{"compound": "H_i near the SiO2/Si0.5Ge0.5(001) interface, Si0.5Ge0.5 coherently strained to Si", "system": "site in a-SiO2 at 1.1 Å from interface no. 2, coordinated by 2 Si in the +1 state and by 1 Si in the -1 state", "method": "HISS", "remark": "one site in one model; its rebonding leaves an atom further out short of a bond; its depth differs with its charge; the same calculation in HSE06 missed its lab check", "(+1/0) charge transition level above the VBM of Si0.5Ge0.5 [eV]": 0.35, "(0/-1) charge transition level above the VBM of Si0.5Ge0.5 [eV]": 0.52}